First-principles data

aqueous cleavage of the Si-Br bond of Si(SiH3)3-Br (a cluster model of silicon after a halogen's etch) by water (helped by F⁻), with 3 extra explicit water molecules and 1 M etchant, via an associative route; ωB97M-V/SMD//B3LYP-D4 (remark: this method missed its lab check; the change with temperature is unreliable; rough, as its top isn't a saddle); effective activation Gibbs energy at 80 °C (maximum rise above the lowest preceding minimum, reactants included) 37.1 kJ/mol; common logarithm of the transition-state theory (TST) rate per bond per second in 1 molar etchant at 80 °C 7.4
SiH3SiHSiH3 adsorbed on Si-terminated PtSi(011) (axes b < a < c); rev-vdW-DF2; net atoms-in-molecules (AIM) charge of the adsorbate 0.15 e; work function change upon adsorption at one adsorbate per 1.58 nm² -0.16 eV; maximum harmonic vibrational wavenumber of the adsorbate 2155 1/cm
freestanding ZnO thin film with (100) surfaces and 4 cation layers derived from the Fm-3m rocksalt structure, before adsorption; HSE06 on r2SCAN+rVV10 geometries (remark: this method missed its lab check; the k-mesh can miss a band edge); IP (bulk VBM, average of both sides) 5.94 eV
bare GaAs(110) surface, reaction Mg (adatom) + Ga (top layer) → Mg (top layer) + Ga (adatom) (an adatom's exchange into the top layer), surface supercell of 1.35 nm²; rev-vdW-DF2//r2SCAN+rVV10 (remark: not checked against measurements); activation barrier 0.98 eV; backward reaction barrier 0.85 eV
bond-cleaving attack of HF, accompanied by HCl, on the Si–N bond of the Si3N4 cluster model Si(NH2)3-N(SiH3)2 in water, reactants plus 3 explicit H2O, preformed etchant complex conc. 1 M, associative mechanism; r2SCAN-D4/SMD//B3LYP-D4 (remark: this method missed its lab check; probably overstates the barrier, as another protonated group would leave first; ωB97M-V's Si-N barriers are far below those from measured etch rates); effective activation Gibbs energy at 25 °C (maximum rise above the lowest preceding minimum, reactants included) 75.6 kJ/mol; log10(k_Eyring/s⁻¹) per bond at 25 °C with 1 mol/L pre-associated etchant -0.4
gaseous NbF3, name: niobium trifluoride; binary-encounter-Bethe (BEB) theory on Hartree-Fock orbitals with an ωB97M-V threshold (remark: not checked against measurements; Hartree-Fock's electronic state may differ from DFT's; a ground state's spin is unsure); peak electron-impact total ionization cross section (TICS) 6.79 Å²; electron kinetic energy at the ionisation cross-section peak (E_peak) 110 eV
hydroxylated β-Ga2O3(010), with 5.8 terminal OH and 5.8 bridging OH per nm², reaction O-H* + O-Sn(NMe2)3* → (O)2Sn(NMe2)2* + HNMe2 (later ligand exchange; following O-H* + Sn(NMe2)4 → O-Sn(NMe2)3* + HNMe2; the grafted Sn is bonded to one O and one OH of the surface), 1.37 nm² cell; RPBE//r2SCAN+rVV10 (remark: not checked against measurements); product desorption energy 0.35 eV
OH-terminated amorphous HfO2 (6.7 OH nm⁻²), reaction [C4H9S]* + Hf(NMe2)4 → NMe2* + [C4H9S]Hf(NMe2)3 (Hf(NMe2)4 = tetrakis(dimethylamido)hafnium) at a full inhibitor layer of butanethiol (bound by BuSH + OH* → C4H9S* + H2O; 3.3 per nm²), A = 1.19 nm², P = 10 Pa; transition-state theory on HSE06-D3(BJ)//r2SCAN+rVV10 (remark: not checked against measurements; from a constrained structure, not a true saddle; one patch of a glass that a learned potential made; with estimated vibrations); log10 of the site-normalized net reaction rate in s⁻¹ at 150 °C, with competing channels neglected -11.5; log10 of the site-normalized net reaction rate in s⁻¹ at 250 °C, with competing channels neglected -10.8; log10 of the site-normalized net reaction rate in s⁻¹ at 350 °C, with competing channels neglected -10.3
dissociation of BHN(C(CH3)(NCH3))(CH3)* into Me-amd* and BH* on Ni(111), Me-amd: N,N'-dimethylacetamidinate; harmonic transition-state theory on rev-vdW-DF2 (remark: this method missed its lab check on barriers); log10 of the forward rate constant in s⁻¹ at 200 °C 4.1; log10 of the forward rate constant in s⁻¹ at 300 °C 5.7; log10 of the forward rate constant in s⁻¹ at 400 °C 6.8; 300 °C reverse rate constant per site at unit coverages, log10(k/s⁻¹) 9.6
surface step CuCl* + Si* → Cu* + SiCl* on the Cu(111) surface; harmonic transition-state theory on rev-vdW-DF2 (remark: this method missed its lab check on barriers; the saddle is only one stage's, and another may be higher; DFT didn't follow the whole path); 300 °C reverse rate constant per site at unit coverages, log10(k/s⁻¹) 11.2
a-InGaZnO4 obtained at a quenching rate of 3 K ps⁻¹, O atom (bonded to 1 In, 1 Ga and 2 Zn; 2.99 Å from the defect) at interstitial H (charge -1; as H on metal; nearest metals Ga at 1.7 Å, Zn at 1.9 Å, Ga at 2.4 Å, Ga at 2.6 Å and Ga at 3.2 Å); LAK on r2SCAN geometries (remark: such values missed their lab check; a learned potential made the glass; usually not the lowest form at this charge); ¹⁷O QCC (C_Q) -1.88 MHz
alpha-quartz silica (No. 154), Zr_Si–H_i complex, charge -1, atom: Si with 4 O at 1.63 to 1.67 Å and 1 H at 1.74 Å, 1.7 Å from the defect; PBEsol ΔSCF on r2SCAN geometries (remark: such values missed their lab check; the frozen core may make Si's shifts 10 to 20% too large); Si 2p BE shift vs. pristine crystal -1.85 eV